At the r2SCAN meta-GGA level, W at the Σ7 (21-30)[0001] symmetric tilt grain boundary in hcp Ru (substituting on the most open Ru site, one solute atom per 0.61 nm²) (remark: this method missed its lab check) shows a ΔE_seg (bulk Ru substitutional reference, negative = exothermic segregation) of -0.29 eV.